With r²SCAN ΔSCF on r²SCAN+rVV10 geometries, we obtain for a surface Ga atom (bonded to 4 O, and to Cl of the adsorbate; 1.8 Å below the adsorbate-free surface's top heavy atom) beside intact adsorbed SiHCl3 on clean amorphous InGaZnO4 surface (coverage 0.86 per nm²) (remark: its lab check passed, but had no case like this; one small patch, and a learned potential made the glass; partly dissociated, with a bond stretched by over 18%; its calibration, in a metal, may not carry over; at best metastable, as a reacted form is lower) a binding energy E_b of the gallium 2p3/2 level with respect to the vacuum level of the surface without adsorbates (calibrated to one measured line) of 1123.12 eV.